r2SCAN+rVV10 run on Cu₂Ga₂Se₃S (space group C2) finished: net magnetic moment μ = 0.00 μB per atom
r2SCAN meta-GGA run on ScHf₂N₂ (space group Immm) finished: net magnetic moment μ = 0.00 μB per atom
r2SCAN meta-GGA run on Cs₂KTa(O₂)₄ (space group I4̄2m) finished: net magnetic moment μ = 0.00 μB per atom
r2SCAN+rVV10 run on ordered Cd₀.₈Zn₀.₂Se (space group I4̄) finished: net magnetic moment μ = 0.00 μB per atom